Computed values

compound  space group  functional  remark  θ_D from the mean sound velocity [K]  lab value
Zn6SSe5  P3m1  DFT-PBEsol  -  281.2  -
orthorhombic B5P2As2Sb  Imm2  SevenNet-l3i5+D3(BJ) (machine-learned potential)  -  539.7  -
tetragonal NbCu  P4/mmm  DFT-PBEsol  -  350.8  -
orthorhombic Al4NAs3  Pmm2  GFN1-xTB (tight binding)  -  351.7  -
hexagonal close-packed Ru  -  DFT-PBEsol  -  578.0  Debye temperature 600 K (hexagonal, approximate)
tetragonal AlBAs2  P-4m2  PBE+D3(BJ)  -  483.2  -
trigonal ThSn2O6  P-31m  SevenNet-0 (machine-learned potential)  -  385.2  -
Li6SbBi  R-3m  DFT-PBEsol  -  305.3  -
cubic CsTlI3  Pm-3m  DFT-PBEsol  -  108.8  -
ZnFeO2  Pmmm  PET-OMat-S (machine-learned potential)  doubtful  424.6  -
Sn3Ge3Si2  Pmm2  DFT-PBEsol  doubtful  291.1  -
trigonal WMoCSi  P3m1  DFT-PBE  -  552.7  -